r2SCAN+rVV10 on r2SCAN geometries run on Si(100)-(2×1) with H-saturated dimers (1 H on each dimer Si), one impact of a neutral 25 eV H atom, incident along the normal, on a line that passes 1.92 Å from Si 1.2 Å below the top and 0.14 Å from Si 2.5 Å below the top, slab at 0 K, at the moment of the greatest force on the projectile (remark: not checked against measurements; the pseudopotentials make the closest collision's repulsion too low; one trajectory, not a mean) finished: PE vs. resting slab + distant projectile = 22.70 eV
r²SCAN run on Cu(111) surface, bare before 9.1 Cl per nm² were added, one impact of a neutral 15 eV Ar atom, incident along the normal, aimed at a point 0.1 Å from the highest atom, which is Cl, on a line that passes 0.11 Å from Cl 1.6 Å above the top and 1.10 Å from Cu 0.4 Å below the top, slab at 0 K, at the moment of the greatest force on the projectile (remark: not checked against measurements; one trajectory, not a mean) finished: PE vs. resting slab + distant projectile = 7.97 eV
RPBE on r2SCAN geometries run on bare GaN(10-10), one impact of a neutral 15 eV Ar atom, incident along the normal, on a line that passes 1.79 Å from N at the top and 1.80 Å from Ga 0.3 Å below the top, slab at 0 K, at the moment of the greatest force on the projectile (remark: not checked against measurements; one trajectory, not a mean) finished: PE vs. resting slab + distant projectile = 10.92 eV
r²SCAN run on β-Si₃N₄(0001) with 6.0 Si–H bonds and 6.0 NH groups per nm², one impact of a neutral 50 eV Ar atom, incident along the normal, on a line that passes 0.10 Å from H 0.6 Å above the top and 0.53 Å from N 0.2 Å below the top, slab at 0 K, at the moment of the greatest force on the projectile (remark: not checked against measurements; one trajectory, not a mean) finished: PE vs. resting slab + distant projectile = 11.40 eV
RPBE on r2SCAN geometries run on a-SiO₂ with 1.4 free OH/nm², one impact of a neutral 5 eV Cl atom, incident along the normal, on a line that passes 0.34 Å from O 0.6 Å below the top and 1.46 Å from Si 1.2 Å below the top, slab at 0 K, at the moment of the greatest force on the projectile (remark: not checked against measurements; one trajectory, not a mean; a learned potential made the glass) finished: PE vs. resting slab + distant projectile = 2.04 eV
r2SCAN+rVV10 on r2SCAN geometries run on monolayer of WSe2, one impact of a neutral 25 eV Xe atom, incident along the normal, aimed at a point 0.1 Å from the highest W atom, on a line that passes 1.84 Å from Se at the top and 1.87 Å from Se at the top, slab at 0 K, at the moment of the greatest force on the projectile (remark: not checked against measurements; one trajectory, not a mean) finished: PE vs. resting slab + distant projectile = 14.46 eV
r²SCAN run on clean (0001) surface of ruthenium, one impact of a neutral 25 eV O atom, incident along the normal, aimed at a point 0.1 Å from the highest Ru atom, on a line that passes 0.10 Å from Ru at the top and 1.48 Å from Ru 2.0 Å below the top, slab at 0 K, at the moment of the greatest force on the projectile (remark: not checked against measurements; the pseudopotentials make the closest collision's repulsion too high; one trajectory, not a mean) finished: PE vs. resting slab + distant projectile = 21.88 eV
r2SCAN+rVV10 on r2SCAN geometries run on Mo(110), with half a layer of O in threefold hollows (2×1), one impact of a neutral 50 eV Ar atom, incident along the normal, aimed at a point 0.1 Å from the highest atom, which is O, on a line that passes 0.10 Å from O 1.1 Å above the top and 1.65 Å from Mo at the top, slab at 0 K, at the moment of the greatest force on the projectile (remark: not checked against measurements; one trajectory, not a mean) finished: PE vs. resting slab + distant projectile = 19.68 eV
PBEsol on r2SCAN geometries run on dimerized Si₀.₅Ge₀.₅(100) (2×1) with one Cl adsorbed on every dimer atom, one impact of a neutral 50 eV Ar atom, incident at 75° from the normal, on a line that passes 1.96 Å from Cl 2.0 Å above the top and 1.78 Å from Cl 1.9 Å above the top, slab at 0 K, at the moment of the greatest force on the projectile (remark: not checked against measurements; one trajectory, not a mean) finished: PE vs. resting slab + distant projectile = 2.54 eV
r2SCAN+rVV10 on r2SCAN geometries run on free monolayer of h-BN, one impact of a neutral 25 eV F atom, incident along the normal, aimed at a point 0.1 Å from the highest B atom, on a line that passes 0.10 Å from B at the top and 1.38 Å from N at the top, slab at 0 K, at the moment of the greatest force on the projectile (remark: not checked against measurements; one trajectory, not a mean) finished: PE vs. resting slab + distant projectile = 13.99 eV
r²SCAN run on fluorinated monoclinic HfO₂(-111) surface with 18.3 F atoms per nm², one impact of a neutral 25 eV Xe atom, incident along the normal, on a line that passes 1.14 Å from F 1.0 Å above the top and 1.30 Å from Hf 0.5 Å below the top, slab at 0 K, at the moment of the greatest force on the projectile (remark: not checked against measurements; one trajectory, not a mean) finished: PE vs. resting slab + distant projectile = 11.93 eV
PBEsol on r2SCAN geometries run on monolayer of WS2, one impact of a neutral 25 eV H atom, incident along the normal, on a line that passes 0.49 Å from S at the top and 1.42 Å from W 1.6 Å below the top, slab at 0 K, at the moment of the greatest force on the projectile (remark: not checked against measurements; the pseudopotentials make the closest collision's repulsion too low; one trajectory, not a mean) finished: PE vs. resting slab + distant projectile = 23.17 eV
PBEsol on r2SCAN geometries run on clean TiN(100), one impact of a neutral 25 eV Ar atom, incident along the normal, aimed at a point 0.1 Å from the highest Ti atom, on a line that passes 0.10 Å from Ti 0.2 Å below the top and 0.10 Å from N 2.2 Å below the top, slab at 0 K, at the moment of the greatest force on the projectile (remark: not checked against measurements; one trajectory, not a mean) finished: PE vs. resting slab + distant projectile = 14.93 eV
r²SCAN run on clean (110) surface of tungsten, one impact of a neutral 50 eV Ar atom, incident at 55° from the normal, on a line that passes 1.26 Å from W at the top and 1.01 Å from W at the top, slab at 0 K, at the moment of the greatest force on the projectile (remark: not checked against measurements; one trajectory, not a mean) finished: PE vs. resting slab + distant projectile = 17.42 eV
PBEsol on r2SCAN geometries run on hydroxylated alpha-Al₂O₃(0001) (15.3 bridging OH/nm²), one impact of a neutral 25 eV Ar atom, incident along the normal, aimed at a point 0.1 Å from the highest Al atom, on a line that passes 1.63 Å from H 0.8 Å above the top and 1.67 Å from H 0.8 Å above the top, slab at 0 K, at the moment of the greatest force on the projectile (remark: not checked against measurements; one trajectory, not a mean) finished: PE vs. resting slab + distant projectile = 13.66 eV
r2SCAN+rVV10 on r2SCAN geometries run on clean (100) surface of aluminum, one impact of a neutral 25 eV Ar atom, incident along the normal, aimed at a point 0.1 Å from the highest Al atom, on a line that passes 0.10 Å from Al at the top and 1.90 Å from Al 2.1 Å below the top, slab at 0 K, at the moment of the greatest force on the projectile (remark: not checked against measurements; one trajectory, not a mean) finished: PE vs. resting slab + distant projectile = 10.87 eV